Q: What does PBE+D3(BJ) give for Zn2NCl in P3m1 (+3% biaxial strain in the (0001) plane)?
A: The energy relative to the unstrained structure is 16.36 meV atom⁻¹ and the average in-plane normal stress (+ tensile, − compressive) is 5.030 GPa.

Task: estimate the PET-OMat-S (machine-learned potential) result for Ce3O8Zr in C2/m, #12 ((100) plane strained biaxially by -0.75%).
Answer: energy relative to the unstrained structure 1.045 meV atom⁻¹ and average in-plane normal stress (+ tensile, − compressive) -1.710 GPa

Q: What does PBEsol give for Pb4SnSe5 in I4/mmm (-1.2% biaxial strain in the (001) plane)?
A: The energy relative to the unstrained structure is 3.992 meV atom⁻¹ and the average in-plane normal stress (+ tensile, − compressive) is -1.926 GPa.

Task: estimate the PET-OMAD-S (machine-learned potential) result for ZnGeN2 in R-3m (+1% biaxial strain in the (10-10) plane).
Answer: energy relative to the unstrained structure 2.583 meV atom⁻¹ and average in-plane normal stress (+ tensile, − compressive) 4.211 GPa